Computed values

| compound | symmetry | system | experiment | functional | remark | result |
|---|---|---|---|---|---|---|
| CaZnHgF₆ | #44 | - | - | DFT-r2SCAN | - | formation energy -2.74 eV/atom |
| SnPbGe₃Si₃ | #6 | -0.8% biaxial strain in the (001) plane | - | PBEsol0 | - | volume 23.9 Å³/atom |
| MnFeSe₂ | #115 | - | - | rVV10 | doubtful: the run may have ended in a false, metastable or unconverged electronic or spin state | magnetic moment 0.85 μB/atom |
| YTiRu₂ | #123 | - | - | DFT-HSE06 | without LO-TO splitting | highest zone-center phonon 315 cm-1 |
| BiTlF₆ | #148 | +2.4% biaxial strain in the (10-10) plane, other dimensions held | - | DFT-HSE06 | - | calculated band gap 3.46 eV |
| GaAl₃P₃Sb | #38 | - | - | DFT-PBEsol | - | volume 22.3 Å³/atom |
| WPtAg | #129 | - | - | rev-vdW-DF2 | doubtful: it includes the strain energy of another functional's geometry | formation energy -0.12 eV/atom |
| TiSi₂C₃ | #156 | - | - | DFT-r2SCAN | - | volume 11.2 Å³/atom |
| Ti2Ru3AgAl2 | P4/mmm | - | - | DFT-PBEsol | - | formation energy -0.62 eV/atom |
| Nb₃VP₄ | #156 | - | - | DFT-r2SCAN | - | bulk modulus 176 GPa |
| GaInAsSb | #156 | - | - | LAK | - | calculated band gap 0.00 eV |
| Hf2RhNiCu2Al2 | P-4m2 | - | - | PET-OMat-S (machine-learned potential) | without LO-TO splitting | highest zone-center phonon 278 cm-1 |
| Ti₂Co | #139 | - | - | EAM (force field) | - | lowest optical phonon at the zone centre (negative if imaginary) 207.5 cm⁻¹ |
| Li₂H₄O₂BrI | #25 | -1% uniaxial strain along [001] | - | GW (G₀W₀@r2SCAN) | - | calculated smallest direct gap 6.580 eV |
| SrNi2Al9 | P6/mmm | - | - | DFT-PBEsol | - | resistivity at 300 K 20.7 μΩ cm |
| SnGe₁₂Si₃ | #156 | +3% biaxial strain in the (0001) plane, other dimensions held | - | DFT-r2SCAN | - | energy relative to the unstrained cell 22.36 meV/atom; mean in-plane stress, positive in tension 4.873 GPa |
| Ag2SCl6 | C2/m | - | - | r2SCAN+rVV10 | - | hole mass (harmonic mean over directions) 2.176 m_e |
| ZrTiAs | #139 | at 10 GPa | - | DFT-PBEsol | - | lowest optical phonon at the zone centre (negative if imaginary) 127.6 cm⁻¹ |
| Ge₃SeTe₂ | #71 | - | - | DFT (LDA) | doubtful: it includes the strain energy of another functional's geometry | formation energy -0.11 eV/atom |
| GaTaO₄ | #12 | - | - | DFT-PBEsol | doubtful | hole mass (harmonic mean over directions) 2.696 m_e |
| KAcSeTe | #160 | - | - | r2SCAN+D3(BJ) | - | calculated smallest direct gap 2.754 eV |
| Rb2LiGaF6 | Fm-3m | - | - | DFT-r2SCAN | without LO-TO splitting | highest zone-center phonon 508 cm-1 |
| Fr2MnCdBrCl5 | Cm | - | - | DFT-PBEsol | - | shear modulus (Hill average) 5.15 GPa; Young's modulus (Hill average) 13.82 GPa; highest zone-centre vibration of the computed cell 250.8 cm⁻¹; largest spin moment on one atom 4.427 μB; energy of mixing from Fr2Mn2BrCl5 and Fr2Cd2BrCl5 in the Amm2 structure 0.609 meV/atom; Poisson's ratio (Hill average) 0.342 |
| AlNiP | #187 | - | - | DFT-PBEsol | - | density 4.854 g/cm³; mean distance to the nearest neighbour 2.330 Å; lattice constant a 3.697 Å; lattice constant c 3.371 Å; mean distance from the Al site to its 12 nearest neighbours 2.720 Å |
| YPt5 | F-43m | on the lattice of YAu5 | - | DFT-PBEsol | - | density of states within about 0.2 eV of the Fermi level 0.998 states/eV per atom |
| BaHfSe3 | P-1 | - | - | DFT-r2SCAN | without LO-TO splitting | highest zone-center phonon 229 cm-1 |
| Pd₈Ag | #139 | - | - | EAM (force field) | - | shear modulus (Hill average) 45.92 GPa; Young's modulus (Hill average) 127.1 GPa; elastic constant C11 257.7 GPa; elastic constant C12 125.2 GPa; elastic constant C13 165.8 GPa; elastic constant C33 219.3 GPa |
| Ga₃AlAs₄ | #115 | - | Ga0.75Al0.25As (alloy, F-43m): band gap = 1.81 eV (film, 300 K, direct, reflectivity) | DFT-HSE06 | - | calculated smallest direct gap 1.693 eV |
| Zr₂Pt₂AlSb | #122 | - | - | r2SCAN+rVV10 | - | volume 20.7 Å³/atom |
| NiAu₂AgIn | #156 | - | - | PET-OMat-S (machine-learned potential) | - | lowest optical phonon at the zone centre (negative if imaginary) 60.30 cm⁻¹ |
| NiRu | #123 | - | - | TM | - | formation energy 0.16 eV/atom |
| ZnIn₂S₂Se₂ | #1 | - | - | r2SCAN+SOC | - | hole mass (harmonic mean over directions) 0.376 m_e |